Computed values

r2SCAN+D3(BJ) run on TaW2S4Se2 [P3m1], +2.25% biaxial strain in the (0001) plane, other dimensions held finished: density of states within about 0.2 eV of the Fermi level = 0.269 states/eV per atom, energy relative to the unstrained cell = 16.04 meV/atom, mean in-plane stress, positive in tension = 5.635 GPa
PBEsol run on LaCsSeTe [R3m, no. 160] (remark: without LO-TO splitting) finished: highest zone-center phonon frequency = 151 cm⁻¹
r2SCAN+rVV10 run on MoSn2S2Se4 [P3m1, no. 156] finished: volume = 23.3 Å³ per atom
MACE-MPA-0 (machine-learned potential) run on ordered Sc2Te0.75Se2.25 [C2, no. 5], ε_biax = +4.5% in the (010) plane, all other strains zero finished: energy relative to the unstrained cell = 27.46 meV/atom, mean in-plane stress, positive in tension = 3.379 GPa
LDA run on LaTlTe2 [R-3m] finished: volume = 34.6 Å³ per atom
PBEsol run on YSeO3F [P-1, no. 2] finished: volume = 16.0 Å³ per atom
r2SCAN run on MoCu3 [Pmmn] finished: density of states within about 0.2 eV of the Fermi level = 0.798 states/eV per atom
PBEsol run on intermetallic Sc2FeCo3 [R-3m, no. 166], ε_biax = +1.6% in the (0001) plane, all other strains zero finished: density of states within about 0.2 eV of the Fermi level = 1.107 states/eV per atom, spin polarisation near the Fermi level = -27.81 %, largest spin moment on one atom = 2.059 μB, magnetocrystalline anisotropy (positive for an easy axis) = -0.093 meV/atom, magnetocrystalline anisotropy per volume (positive for an easy axis) = -1.109 MJ/m³, orbital moment of the most magnetic element = 0.043 μB
r2SCAN run on calcium mercury germanide CaHgGe [P6_3/mmc, no. 194] finished: formation energy = -0.51 eV per atom
r2SCAN run on strontium cadmium arsenide SrCd2As2 [P-3m1, no. 164], +1.6% [0001] uniaxial strain finished: volume = 26.2 Å³ per atom
GAM run on V3Hf3GeSi2 [P-62m] finished: volume = 16.0 Å³ per atom
PBEsol run on intermetallic ScNbCu4Ga2 [P4/mmm, no. 123] finished: volume = 14.3 Å³ per atom
rev-vdW-DF2 run on TiMo3Se6Te2 [Imm2, no. 44], pressurized to 8 GPa finished: volume = 19.4 Å³ per atom
PBEsol run on ordered CGe0.5Si0.5 [R3m, no. 160] finished: formation energy = 0.39 eV per atom
PET-MAD-S 1.6 (machine-learned potential) run on Li2SrAsP [I4mm, no. 107] (remark: without LO-TO splitting) finished: highest zone-center phonon frequency = 407 cm⁻¹
PET-MAD-S 1.6 (machine-learned potential) run on Ag3PSe4 [P-43m, no. 215] finished: longitudinal speed of sound in a polycrystal = 3.453 km/s, transverse speed of sound in a polycrystal = 1.476 km/s, elastic Debye temperature = 169.1 K
PBEsol run on HfFeBC [P4/nmm, no. 129], (001)-plane biaxial strain: +3% (remark: not the ground state) finished: calculated band gap = 0.00 eV
HSE06+D3 run on molybdenum chloride MoCl6 [P-31m, no. 162], pressurized to 2 GPa finished: change in volume = -14.69 %
HISS run on C4H5BrClN3 [P-1], +3% biaxial strain in the (001) plane finished: calculated smallest direct gap = 4.092 eV, hole mass (harmonic mean over directions) = 2.332 m_e
MS0 run on gold niobium sulfide AuNbS3 [P2_1/m, no. 11] finished: median energy of the optical transitions = 3.158 eV
HISS run on intermetallic RhPt3 [Pm-3m, no. 221] finished: density of states within about 0.2 eV of the Fermi level = 1.249 states/eV per atom, mean Fermi velocity = 4.066 10⁵ m/s
rSCAN run on MnPt3Se8 [C2/m] finished: calculated band gap = 0.00 eV
HSE06 run on chalcopyrite ZnSnP2, (110)-plane biaxial strain: +3% finished: lattice constant a = 5.708 Å, lattice constant c = 11.68 Å, density = 4.299 g/cm³, mean distance to the nearest neighbour = 2.447 Å, shortest distance from P to its first shell of neighbours = 2.419 Å, longest distance from P to its first shell of neighbours = 2.558 Å [lab value: unstrained ZnSnP2 (I-42d): a = 5.651 Å; unstrained ZnSnP2 (chalcopyrite, I-42d): density 4.53 g/cm³ (from lattice constants)]
PBEsol run on ZnN2O6 [Pa-3, no. 205] finished: hole mass (harmonic mean over directions) = 3.445 m_e